Simulation summary

otherwise clean Si(001)-(2×1) with rebonded SB step edges, reaction CH3* + H* → CH4(g) (recombinative desorption) at the two atoms of the upper terrace's last dimer (Si-CH3 and Ge-H), 4.73 nm² surface cell; rev-vdW-DF2//r²SCAN+rVV10 (remark: not checked against measurements; a structure isn't fully relaxed; other bonds change too; the steps were kept buckled, though a level form with spins is lower in some methods); energy change of reaction, final state = separated products 1.05 eV
beta-Si3N4 (P63/m), Rh on Si's site, in its lowest form at each charge; HSE (remark: the supercell may bias an open shell's anisotropy; a doubtful electronic state; it may have changed its form; not checked against measurements); formation enthalpy change of the defect in charge state 0 with -2% equibiaxial strain in the (001) plane 92 meV
(0001)-cut slab of B4 (wurtzite, P63mc) ZnO with 7 cationic layers and vacuum on both sides, without adsorbed species; LDA on r²SCAN+rVV10 geometries (remark: not checked against measurements; unsure, as the film's gap is nearly or fully closed in r2SCAN+rVV10); vacuum level step across the film (positive-polarization side minus negative-polarization side) -3.82 eV
compacted amorphous SiO2, one NO molecule, at the bottleneck of one simulation cell, within a ring of 9 Si and 9 O, centered 2.04 Å from the nearest atom of the unperturbed glass, shortest contact N···O 2.23 Å; r²SCAN+rVV10 (remark: not checked against measurements; the glass is a bond-switching model; the search can miss sites where the gas takes an electron or reacts); activation energy of permeability (peak of the lowest-barrier path across the glass, gas-phase reference) 1.48 eV; E_TS − E_min for diffusion (TS: highest point of the easiest path through the glass, min: lowest-energy site) 1.68 eV; ZPE correction to the permeation barrier 0.06 eV
gaseous BBrI2, name: bromodiiodoborane; ωB97X-D3(BJ); ω_harm (mode 1 of 6, numbered by increasing wavenumber) 109 1/cm; ω_harm (mode 2 of 6, numbered by increasing wavenumber) 124 1/cm; ω_harm (mode 3 of 6, numbered by increasing wavenumber) 230 1/cm; ω_harm (mode 4 of 6, numbered by increasing wavenumber) 343 1/cm; ω_harm (mode 5 of 6, numbered by increasing wavenumber) 770 1/cm; ω_harm (mode 6 of 6, numbered by increasing wavenumber) 825 1/cm
dissociation of adsorbed Al(C2H5)2(acac) into adsorbed Al(C2H5)2 and adsorbed acac on Al/Ir-terminated IrAl(110), acac: acetylacetonate; harmonic transition-state theory on optB88-vdW//rev-vdW-DF2 (remark: the same calculation in rev-vdW-DF2 missed its lab check on barriers; a bond is so stretched that an adsorbate may be little more than its pieces; the barrier may be far too high, as the path may not begin at the reactant's lowest pose); lg(k_fwd/s⁻¹) at 200 °C 6.6; lg(k_fwd/s⁻¹) at 300 °C 8.1; lg(k_fwd/s⁻¹) at 400 °C 9.1
phosphosilicate glass (P/Si molar ratio 0.125, simulated as Si32P4O74), one CO2 molecule, deepest energy well in a single cell, centered 2.98 Å from the closest atom of the undisturbed matrix, with a closest contact of 2.97 Å between C and O; r²SCAN on r²SCAN+rVV10 geometries (remark: not checked against measurements; the glass is a bond-switching model); solution energy E_sol (gas-phase reference, negative = bound) -0.21 eV
interstitial O at a high-Σ asymmetric grain boundary in bcc W (Σ75, (3 -4 0)/(2 -11 10), 52.2°), site at rank 61 of 117 in descending stability according to a machine-learned interatomic potential, solute atoms per area 0.66 nm⁻²; GGA-PBEsol (remark: not checked against measurements); solute segregation energy with respect to the most stable solute site in bulk W (negative for attraction) -1.32 eV
unsupported 5-cation-layer ZrO2 (-111) slab cleaved from the monoclinic P21/c phase, after adsorption of 3 NH3 per 44 Å² on each of the two surfaces; one-shot HSE06 on r²SCAN+rVV10 orbitals and geometries (remark: not checked against measurements; sensitive to the arrangement of H; the k-mesh can miss a band edge); electron affinity (EA) based on the bulk conduction band edge, averaged over the top and bottom surfaces 0.04 eV
MoO(CH3)F3 adsorbed on Mo(110); rev-vdW-DF2 (remark: some starts fell apart, so it may be short-lived); shortest bond from adsorbate Mo to surface Mo 2.59 angstrom; nearest-neighbour C_ads–Mo_surf distance 2.49 angstrom; nearest-neighbour H_ads–Mo_surf distance 2.05 angstrom; nearest-neighbour F_ads–Mo_surf distance 2.09 angstrom; nearest-neighbour O_ads–Mo_surf distance 2.06 angstrom; intramolecular Mo–C bond length of the adsorbed species 2.17 angstrom
aqueous conversion of [ZnCl3(H2O)]⁻ (tetrahedral, singlet) to [ZnCl3]⁻ (trigonal planar, singlet), H₂O(l) used to balance the equation; PBE0-D3(BJ)/SMD//B3LYP-D4 with no outer waters (remark: not checked against measurements); standard Gibbs energy change (ΔG°, 25 °C) 14.2 kJ/mol
breaking of the Si–O bond in the SiO2 model compound SiF3-OSi(OH)3 by HF combined with H3PO4 under aqueous conditions, 3 additional explicit water molecules, 1 M preassociated etchant, associative pathway; r²SCAN-D4/SMD//B3LYP-D4 (remark: this method missed its lab check; in ωB97M-V/SMD it lies below a neighboring minimum, so is no barrier from that side); G_rel of the 3rd TS (H transfer, T = 25 °C, zero at separated reactants) 0.5 kJ/mol; Gibbs free energy change at 25 °C from the separated reactants to transition state 4 (H-transfer step) 16.9 kJ/mol
reaction H2* → 2 H* on Ru(0001) precovered with 1.9 PhEt per nm², 1.59 nm² cell, PhEt: ethylbenzene; harmonic transition-state theory on r²SCAN+rVV10//rev-vdW-DF2 (remark: the same calculation in rev-vdW-DF2 missed its lab check on clean surfaces' barriers; an adsorbed state may be short-lived); lg(k_fwd/s⁻¹) at 200 °C 12.5; lg(k_fwd/s⁻¹) at 300 °C 12.6; lg(k_fwd/s⁻¹) at 400 °C 12.7
bare α-Al2O3(0001), W atom (in F4W; bonded to 4 F, and to 3 O of the surface) of reacted WF6 (split into F4W (on Al and O) and 2 × F (on Al)), coverage 0.73 per nm²; r²SCAN on r²SCAN+rVV10 geometries (remark: other products may be lower; less sure, as electrons probably drifted into a level that the hole pulls down); Bader charge of W with the core hole (hole charge included) 3.01 e; number of electrons gained by the adsorbate on core-hole formation from Bader analysis, which overestimates the charge transfer 0.77
gas-phase oxidative addition IrCp(CO) + SiH2Cl2 → Ir(SiH2Cl)CpCl(CO); r²SCAN-D4//ωB97X-D3(BJ) (remark: the same calculation in ωB97M-V missed its lab check on transition metals' reaction enthalpies; strong spin-orbit coupling is left out); enthalpy of reaction at 298 K -206.5 kJ/mol
(Zn, Zr)-codoped w-AlN with Zn on 8.33% and Zr on 8.33% of cation sites, (0001) growth plane, +2% biaxial strain, disorder represented by a single quasi-random Al40Zn4Zr4N48 supercell; r²SCAN (remark: the same calculation in r2SCAN+rVV10 missed its lab check); high-frequency dielectric constant perpendicular to the c axis 4.72; high-frequency relative permittivity ε_∞ along c 4.97
amorphous In-Zn oxide (In:Zn = 1:3), O atom (bonded to 3 Zn at 1.89 to 1.93 Å), defect-free, quenched sample 3; r²SCAN (remark: such values missed their lab check; a learned potential made the glass); ¹⁷O NMR quadrupolar coupling parameter C_Q 3.77 MHz; quadrupole asymmetry parameter η 0.24
beryllium oxide (No. 186), prismatic stacking fault (PSF) on the (11-20) plane, fault vector 1/2[1-101], fault spacing 30 Å; r²SCAN (remark: not checked against measurements); calculated bandgap narrowing 0.349 eV; valence band maximum relative to that of the perfect crystal 0.053 eV; conduction band minimum relative to that of the pristine bulk -0.296 eV
nickel monoaluminide (No. 221), interstitial O atom (O(i)), preferred site, O from H2O with H2 evolution; RPBE on rescaled r²SCAN geometries (remark: not checked against measurements); solution energy E_sol excluding zero-point energy 2.12 eV; E_sol incl. r2SCAN ZPE 1.92 eV
aqueous conversion of [Al(C4H3O6)(H2O)3] (octahedral, singlet, ligand bound by 1 alcohol O and 2 carboxyl O, protonated at alcohol O) to [Al(C4H4O6)(OH)(H2O)2] (octahedral, singlet, ligand bound by 1 alcohol OH and 2 carboxyl O, protonated at alcohol O and coordinated alcohol O), balanced by liquid water; ligand, in any protonation state: L-tartrate; ωB97M-V/SMD//B3LYP-D4 with no outer waters (remark: not checked against measurements); standard Gibbs energy change (ΔG°, 25 °C) 9.8 kJ/mol
the second transition state in the aqueous cleavage of the Si-H bond of Si(GeH3)(OH)2-H (a cluster model of SiGe) by F⁻, 3 further explicit waters, etchant at 1 mol/L, associative path; at this point: Si-H breaks; B3LYP-D4/C-PCM; Si–H(leaving group) distance 2.594 angstrom; abs(ν_imag) 146 1/cm
H_i defect in amorphous In-Ga-Zn oxide, cation ratio In:Ga:Zn = 2:2:1, q = +1, O–H group with O–Zn = 1.99 Å, O–In = 2.12, 2.55 Å, H···O = 1.85 Å to the next O; r²SCAN (remark: a learned potential made the glass; this method's wavenumbers just missed their lab check); harmonic wavenumber of the O–H stretching mode 3345 1/cm; O-H bond length 0.984 angstrom; Bader charge of H 0.62 e
S–V pair (neutral atoms, isolated), spin treatment: unrestricted, state: lowest found; scalar-relativistic r²SCAN; N_α − N_β at R = 1.3 Å 3; N_α − N_β at R = 1.4 Å 3; N_α − N_β at R = 1.5 Å 3; N_α − N_β at R = 1.6 Å 3; N_α − N_β at R = 1.8 Å 3
H-covered Ge(110) with one adatom bound to each topmost Ge, etch step (*Ge)(*GeH)2GeH + HCl(g) → (*Ge)(*GeH)2GeCl + H2(g) (HCl replacing H), 1.36 nm² surface cell; HSE06-D3(BJ)//r²SCAN+rVV10 with a ωB97M-V cluster correction (remark: not checked against measurements; a state may be no true minimum); energy change on forming the adsorbed products from the separated reactants -0.71 eV; energy required to desorb the volatile reaction product 0.03 eV
4H-silicon carbide, C monovacancy (VC), 4H polytype, charge -1, spin 1/2, on the quasi-cubic site of C, about Cs symmetry, nucleus: Si with 3 C at 1.95 to 2.07 Å and 1 Si at 2.55 Å, 2.77 Å from the atom with the most spin; HSE (remark: rough, as it's sensitive to the k-mesh; the isotropic part lacks core polarization); smallest-magnitude principal value of the ²⁹Si hyperfine tensor 9.82 MHz; ²⁹Si hyperfine parameter A_2 (principal values ordered by magnitude) 19.3 MHz; largest-magnitude principal component of A(²⁹Si) 21.2 MHz
Si(100)-(2×1), with one Br on each dimer atom, etch step (*Si)2(*SiBr)SiBr + H(g) → Si-H-Si, with the radical bridging the two atoms whose bond has parted (H• breaking the Si-Si dimer bond), 1.18 nm² cell; HSE06-D3(BJ)//r²SCAN+rVV10 (remark: not checked against measurements; the product isn't quite the equation's); reaction energy relative to the separated reactants, at the most favorable site found -1.18 eV
TiRuSi (Pnma), r2SCAN structure, axes b < a < c; HSE (remark: its Fermi surface is small, so slight doping could change this greatly); ⟨v_F⟩ 2.43 ×10⁵ m/s
amorphous oxide with a metal composition of In:Ga:Zn = 1:2:1, O atom (bonded to 2 In and 2 Ga at 2.04 to 2.19 Å), pristine, quenched model 2; LAK on r²SCAN geometries (remark: such values missed their lab check; a learned potential made the glass); ¹⁷O NMR quadrupolar coupling parameter C_Q -2.20 MHz
Ga-substituted wurtzite Al0.83Sc0.17N (16.7% cation-site substitution), fully relaxed, one Al32Sc8Ga8N48 SQS, lowest unconstrained polarization switching pathway found for 48 f.u.; HSE06 on r²SCAN+rVV10 geometries; calculated VBM–CBM gap (at the transition state) 4.30 eV
SiH3N(CH3)2(ads) → SiH2N(CH3)2(ads) + H(ads) on C54-TiSi2(131) (Si/Ti termination, a < b < c); rev-vdW-DF2 (remark: not checked against measurements); reaction energy E_rxn, non-interacting separate adsorbates -0.66 eV
Li single atom on pristine 1H-phase MoS2 monolayer, free-standing; rev-vdW-DF2 on r²SCAN+rVV10 geometries (remark: the same calculation in r2SCAN+rVV10 missed its lab check); E_b at the lowest-energy site, relative to the free atom (positive = bound) 1.72 eV; energy of the transition state for crossing the sheet, with the free atom as zero 2.67 eV
P42/nmc-phase ZrO2 whose cation sites are 6.25% Ga and whose O sites are 1.56% vacant, the vacancies compensating the dopant, in-plane lattice fixed to the polar phase's (111) plane at -3% biaxial strain, most stable orientation of this phase, one Zr30Ga2O63 special quasirandom structure; GGA-PBEsol (remark: not checked against measurements; the tetragonal cell is distorted, and is tetragonal only on average); calculated VBM–CBM gap (counting any defect levels) 3.86 eV